Calculated properties

When Al4N3P (P-43m) is calculated with GGA-PBEsol (remark: without LO-TO splitting), the top zone-centre optical mode is 565 1/cm. We ran MS2 on tetragonal ordered Hf0.5Zr0.5VGe (#99) (remark: doubtful: it includes the strain energy of another functional's geometry) and found that its energy of mixing ΔE_mix (reference states: HfVGe and ZrVGe, both in space group P4/nmm) is 2.185 meV atom⁻¹. We ran GFN1-xTB (tight binding) on SiGe4C (P3m1) (+0.75% uniaxial strain along [1-100]) and found that its average volume per atom is 20 Å3/atom. We ran r²SCAN on tetragonal Ru2NiAl2 (#107) and found that its DOS near EF (about ±0.4 eV) is 1.011 states/eV per atom. We ran DFT-LDA on trigonal SrMg5P4 (#164) and found that its me* is 0.47 m_e. When hexagonal Mg2TaAlB8 (#191) is calculated with GGA-PBEsol, the computed VBM–CBM gap is 0.0 eV. We ran HSE on rhombohedral HfZrCrMo3 (#160) and found that its computed VBM–CBM gap is 0.0 eV. We ran r²SCAN on Al3GaS3Se3 (R3) and found that its frequency of the lowest Γ-point optical mode (negative values denote imaginary frequencies) is 106.9 1/cm, its average high-frequency dielectric constant is 8.086 and its zero-frequency electronic refractive index (directional average) is 2.844.